First-principles data

| formula | case | theory | d_min(Zn-Rh) at the Zn solute [Å] | q_Bader of the Zn solute [e] | Voronoi polyhedral volume of the Zn solute atom [Å^3] |
|---|---|---|---|---|---|
| Zn at the Σ9 (114)[1-10] symmetric tilt grain boundary in fcc Rh | most stable site, one solute atom per 1.23 nm² | r2SCAN meta-GGA | 2.67 | 0.54 | 15.3 |